Calculated properties

[PBEsol on HSE06 geometries] cubic MgO (magnesium oxide) (space group Fm-3m), V_O-Ti_Mg pair, charge -1, spin 3/2, about C4v symmetry, nucleus: O with 5 Mg at 2.07 to 2.09 Å and 1 Ti at 2.36 Å, 2.36 Å from the atom with the most spin (remark: not a gapped ground state in this method): isotropic hyperfine parameter a for ¹⁷O = -0.03 MHz, ¹⁷O anisotropic hfi parameter (A∥ − a)/2 = 0.24 MHz, ¹⁷O quadrupolar coupling constant C_Q = -0.34 MHz, atomic spin population (Voronoi partitioning) = 0.023 electrons
[r2SCAN+rVV10 on rev-vdW-DF2 geometries] (-111) face of bare monoclinic ZrO2, ordered monolayer of the phosphonic acid C6H2F5O3P (R-PO(OH)2 → RPO3H* + H*, R = pentafluorophenyl, H* on a surface anion), 3.38 molecules per square nanometre, with 3 in the computational cell (remark: not checked against measurements; protons moved, so the layer isn't quite the equation's product): SAM formation energy per molecule vs the unfunctionalized surface and gas-phase precursor (negative if exothermic) = -3.76 eV
[r2SCAN+rVV10 on rev-vdW-DF2 geometries] clean palladium (111) surface, ordered monolayer of the amine C6H7N (R-NH2 → RNH2*, R = phenyl), 5.09 molecules per square nanometre, with 2 in the computational cell (remark: not checked against measurements; r2SCAN+rVV10's magnetism here may be an artefact): work function of the bare surface = 5.35 eV
[ωB97M-V/C-PCM//B3LYP-D4] cleavage of the Si–O bond in the Hf silicate model cluster SiF3-OHf(OH)3 by aqueous HF, 3 extra explicit H2O, [etchant] = 1 M, associative pathway (remark: this method missed its lab check; in ωB97M-V/SMD it lies below a neighboring minimum, so is no barrier from that side; includes the metal's uptake of water; the metal may hold too few waters; forms with a further bridge, which can be much lower, were left out): Gibbs free energy change at 25 °C from the separated reactants to transition state 4 (H-transfer step) = -75.6 kJ mol⁻¹
[HSE06] theta-Al2O3, Mg_Al-Ga_Al pair, charge +1, spin 1, on the Al site with 4 O at a mean 1.77 Å and the Al site with 6 O at a mean 1.93 Å, about C1 symmetry, nucleus: Ga with 4 O at 1.81 to 1.85 Å, part of the defect, 4.24 Å from the atom with the most spin (remark: the isotropic part lacks core polarization): ⁶⁹Ga A-tensor eigenvalue of least magnitude = -1.21 MHz, ⁶⁹Ga A-tensor eigenvalue of intermediate magnitude = -1.60 MHz, principal value of A(⁶⁹Ga) with the greatest magnitude = -1.63 MHz
[r2SCAN + one-dimensional multiphonon theory with HSE06 coupling] diamond cubic Si, O_i-In_Si pair, spin state with total moment 1 μB for defect charge 0 and 0 μB for defect charge -1 (remark: the pair isn't bound at some charges; one vibration describes it poorly; from an extrapolated curve; such values missed their lab check badly, and real capture can be far faster): σ_n(T = 300 K) for direct multiphonon capture of an electron at a defect of charge 0 = 2.2e-22 cm²
[r2SCAN on r2SCAN+rVV10 geometries] hydroxylated m-HfO2(-111) slab with 2.3 singly coordinated and 2.3 bridge-bonded OH groups per nm² of surface, surface O atom (bonded to 2 Hf, and to Cu of the adsorbate; 0.7 Å below the adsorbate-free surface's top heavy atom) beside the adsorbed product of the step O-H* + Cu(hfac)(vtms) → O-Cu(vtms)* + Hhfac (vtms = vinyltrimethylsilane), adsorbed at a surface density of 0.76 × 10¹⁴ per cm² (remark: the product may have lower forms): net Bader charge of the oxygen atom in the ground state = -1.26 e
[r²SCAN] a-InGaZnO (In:Ga:Zn = 2:3:1), O atom (bonded to 1 In, 2 Ga and 1 Zn; 2.58 Å from the defect) at an O vacancy (charge 0; the missing O was bonded to 2 In, 1 Ga and 1 Zn; nearest metals In at 1.9 Å, Ga at 2.2 Å, Zn at 2.4 Å, In at 2.8 Å and Ga at 3.5 Å) (remark: not checked against measurements; a learned potential made the glass; with the core hole its sign may differ): initial-state O 1s core-level binding energy shift relative to the O average in the defect-free film = 0.35 eV, O 1s binding energy shift in the initial-state approximation, relative to the same atom without the defect = 0.34 eV
[ωB97M-V/SMD//B3LYP-D4] aqueous process yielding P(O)(OH)2(OSiH(CH3)2) + SiH3(OH) from SiH(CH3)2(OSiH3) + H3PO4, 1 M undissociated species in pure water, implicit solvent only (remark: checked against only a few measurements): ΔG of reaction (25 °C) = 2.6 kJ mol⁻¹, electronic energy difference ΔE_el (products minus reactants) = -3.3 kJ mol⁻¹
[RPBE//rev-vdW-DF2] bond-breaking step that turns adsorbed C2H4 into adsorbed CH2CH plus hydrogen adatom on Hf/N-terminated HfN(100) (remark: not checked against measurements): reaction energy relative to isolated adsorbed species, without coadsorbate interactions = 0.34 eV
[PBE0-D3(BJ)/SMD//B3LYP-D4] aqueous-phase scission of the silicon–oxygen bond in Si(OH)F2-OSiH3 (a molecular model for SiO2) by HF, +1 explicit H2O, [etchant] = 1 M, associative route (remark: this method missed its lab check): G_rel of the 3rd intermediate (adduct, T = 25 °C, zero at isolated reactants) = 30.6 kJ mol⁻¹, G(product complex) − G(separated reactants) at 25 °C = 23.1 kJ mol⁻¹
[ωB97M-V//r2SCAN+rVV10] δ-ZnCl2(100), reaction Zn* + 2 Cl* + H2O(g) → Zn vacancy + ZnCl(OH)(g) + HCl(g) at a top Zn atom (originally bonded to 4 Cl), 1.82 nm² cell (remark: r2SCAN+rVV10 missed its lab check on which materials etch): overall reaction energy, normalised to the number of atoms removed = 3.51 eV
[HISS] V_Si near the Al2O3/Si(001) interface, 8.6 Å into the Si from interface 2, the lower (001) face of Si against Al2O3, at a site bonded to 4 Si, Fermi level at the VBM of Si, against Si (remark: one site in one model; a nearby site is lower; a lower state of another sort isn't counted; not converged with the cell's size; not checked against measurements): ΔE_f, charge state -2 = 6.82 eV
[transition-state theory on RPBE with r2SCAN+rVV10's prefactor] single Zr atom adsorbed at the B step edge (triangular microfacet) of Cu(111) (remark: the same calculation in r2SCAN+rVV10 missed its lab check on barriers; the adatom is metastable, as it's lower once it enters or rearranges the surface; only a scale, as the barrier is under 3 kT): rate constant k(25 °C) per path for terrace hops = 6.2e+11 s⁻¹, rate constant k(100 °C) per path for terrace hops = 7.8e+11 s⁻¹, rate constant k(250 °C) per path for terrace hops = 1e+12 s⁻¹, rate constant k(400 °C) per path for terrace hops = 1.2e+12 s⁻¹
[BEEF-vdW + harmonic transition-state theory on rescaled rev-vdW-DF2 geometries and vibrations] O outdiffusion at Ru(10-15) (stepped surface), 14.8 O/nm² adlayer (15/cell), weakest-bound atom, 2.15–4.3 Å deep → subsurface ≤ 2.15 Å deep, most stable site of each range, rest on the surface (remark: not checked against measurements): rate constant at 200 °C expressed as log₁₀(k/s⁻¹) = -1.0, rate constant at 300 °C expressed as log₁₀(k/s⁻¹) = 1.5, rate constant at 400 °C expressed as log₁₀(k/s⁻¹) = 3.2
[transition-state theory with Eckart tunneling on ωB97M-V//ωB97X-D3(BJ)] gas-phase ligand-exchange reaction MoO2Br2 + Ga(CH3)3 → MoO2(CH3)Br + Ga(CH3)2Br (remark: not checked against measurements; overstated, as the saddle lies below the reactants): log10 per-collision reaction probability (HPL, 100 °C) = -6.9, log10 per-collision reaction probability (HPL, 200 °C) = -6.7, log10 per-collision reaction probability (HPL, 300 °C) = -6.6, log10 per-collision reaction probability (HPL, 400 °C) = -6.5
[rev-vdW-DF2] pristine Mo(110), band of the in-plane vibration of H bonded to three Mo (mixed with the up-and-down vibration of H bonded to three Mo; the lower in wavenumber of 2 such; one mode per cell) at the reacting site before the step NMe2* + H* → HNMe2 (earlier: HNMe2 dissociates at a bond to H), slab model with a cell area of 1.1 nm² (remark: not checked against measurements): out-of-plane IR intensity per cell = 0.1 km/mol
[r²SCAN] Si vacancy with added 4 H near the interface of pseudomorphic Si0.75Ge0.25 on Si(001), 3.4 Å deep in Si0.75Ge0.25, measured from interface 1 (remark: one site in one model; this method missed its lab check): Si–H separation at charge state 0 = 1.469 Å, harmonic Si-H stretching-mode wavenumber (q = 0) = 2299 cm^-1, anharmonic ν(Si-H), q = 0 = 2227 cm^-1, Si-D stretch frequency in the harmonic approximation, charge state 0 = 1654 cm^-1, anharmonic Si–D stretching-mode wavenumber (q = 0) = 1617 cm^-1
[PBEsol] polar orthorhombic Hf0.5Zr0.5O2 (space group Pca2_1) with 9.38% of the cations replaced by Sc and 9.38% by V, stress-free, one Hf13Zr13Sc3V3O64 SQS, homogeneous ferroelectric reversal, oxygen shifting across the cation planes via the Pbcm phase (remark: the same calculation in r2SCAN+rVV10 missed its lab check; real films switch at far lower fields): E_c (intrinsic, max. path slope, forward) = 13.6 MV/cm, ideal coercive field from the steepest point of the switching energy profile, backward = 10.2 MV/cm
[optB88-vdW//rev-vdW-DF2] surface step CH2CH* → CH2* + CH* on Al-terminated ZrAl3(110) with the D0₂₃ structure (remark: not checked against measurements): reaction energy relative to isolated adsorbed species, without coadsorbate interactions = -0.53 eV
[rev-vdW-DF2] the reaction Ti(N(CH3)2)4(g) + 4 SiH2I2(g) → TiSi2(s) + 2 SiI4(g) + 2 HN(CH3)2(g) + 2 CH3NCH2(g) + 4 H2(g) (remark: this method missed its lab check, putting depositions too far uphill): reaction energy (electronic) = 2.12 eV, Gibbs free energy of reaction at 200 °C and 1 bar partial pressure of each gas = -0.85 eV, Gibbs free energy of reaction at 300 °C and 1 bar partial pressure of each gas = -1.42 eV, Gibbs free energy of reaction at 400 °C and 1 bar partial pressure of each gas = -1.99 eV
[r2SCAN+rVV10//rev-vdW-DF2] the reaction Al(CH3)3* → Al(CH3)2* + CH3* on Al/Ni-terminated NiAl(110) precovered with 7.5 CH3 per nm², 0.94 nm² cell (remark: this method puts whole depositions too far uphill; the layer rearranges into a higher form than its reference, and a lower one may exist; an adsorbed state may be short-lived; the layer rearranges into a lower form than its reference; the layer has a lower arrangement that the search missed): reaction energy relative to isolated adsorbed species, without coadsorbate interactions = 0.11 eV
[PBEsol on HSE06 geometries] zincblende GaP, H_i-Zn_Ga pair, charge -1, spin 1/2, about Cs symmetry, nucleus: P with 4 Ga at 2.36 to 2.38 Å, 2.38 Å from the atom with the most spin, mean of 2 alike (remark: this charge is never the stable one; the isotropic part lacks core polarization; in a test radical the isotropic part was over 25% off the all-electron value): A_iso(³¹P) = 59.2 MHz, anisotropic part of the ³¹P hyperfine tensor, (A∥ − a_iso)/2 = 9.10 MHz
[RPBE//rev-vdW-DF2] bond scission Si3H8* → SiH3SiH2* + SiH3* on Si-terminated MnP-structure RhSi(011) (b < a < c) bearing 12.6 Si per nm², periodic surface cell of 1.58 square nanometres (remark: the search may have missed a lower arrangement of the layer): E_TS − E(separately adsorbed products) = 1.97 eV, transition-state level on the energy profile, with the gas-phase reactant as zero = 1.30 eV